First-principles data

clean TiN(100) slab, O atom (in CO; bonded to C) of the adsorbed product of the step CoCp(CO)2 → Co(C5H5)(CO)* + CO*, adsorption density 0.86 nm⁻² | RPBE ΔSCF on r²SCAN+rVV10 geometries (remark: its lab check passed, but had no case like this; the product may have lower forms) | O 1s core-level binding energy relative to EF (calibrated against one experimental peak): 532.98 eV
low-cristobalite SiO₂ (101) facet terminated by single silanols at 4.9/nm², surface O atom (bonded to H and Si, and to Al of the adsorbate; donating an H bond to O; level with the adsorbate-free surface's top heavy atom) beside the adsorbed product of the step O-AlMeCl* + O3 → O-AlCl(CH2-OOOH)* (earlier: AlMe2Cl monomer binds at O-H and loses Me as CH4), adsorption density 0.61 nm⁻² | PBEsol ΔSCF on r²SCAN+rVV10 geometries (remark: its lab check passed, but had no case like this; the product may have lower forms) | binding energy Eb of the oxygen 1s level with respect to the vacuum level of the surface without adsorbates (calibrated to one measured line): 539.29 eV | ΔBE(O 1s) vs. the substrate peak: 1.35 eV
hydroxylated monoclinic HfO₂ (001) facet with 7.6 μ-OH groups per nm², surface O atom (bonded to H and 2 Hf; accepting an H bond from O, donating an H bond to O; 0.2 Å below the adsorbate-free surface's top heavy atom) beside reacted hexafluoroacetylacetone (enol) (split into C5HF6O2 (on Hf) and H (on O)), adsorption density 0.95 nm⁻² | HSE06 ΔSCF on r²SCAN+rVV10 geometries (remark: its lab check passed, but had no case like this; other products may be lower) | binding energy Eb of the oxygen 1s level with respect to the vacuum level of the surface without adsorbates (calibrated to one measured line): 536.56 eV | ΔBE(O 1s) vs. the substrate peak: 1.25 eV
amorphous Al2O3 between TiN(001) electrodes, added O atom (bonded to 6 Ti at 2.16 to 2.21 Å; 4.2 Å into the electrode from the electrode's outer plane) at O on N's site (4.2 Å into the electrode from the electrode's outer plane) in a stack | LAK ΔSCF on r²SCAN geometries (remark: atoms' shifts narrowly missed their lab check; one small model of the interface; the stack has a lower, rebuilt form) | O 1s BE (vs. EF, calibrated to one measured line): 531.45 eV